DFT results

| crystal | symmetry | system | theory | result |
|---|---|---|---|---|
| Al₂Ga₃InN₆ | No. 146 | ε_biax = -1.5% in the (0001) plane | PET-OMAD-S (machine-learned potential) | cell volume per atom 11.4 Å³/atom |
| In2YAl3N6 | Cm | - | PBEsol | average electron effective mass 0.21 m0 |
| NiCo₄Si₁₀ | No. 166 | strained +3% in shear between [1-100] and [0001] | r2SCAN | electronic density of states near the Fermi level (within about 0.4 eV) 0.276 states/eV per atom; strain energy 2.728 meV atom⁻¹; shear stress σs 2.301 GPa |
| Zn₃Cd₂SeTe₄ | No. 160 | under uniaxial strain of -0.8% in the [1-100] direction | PBEsol | calculated electronic band gap 0.48 eV |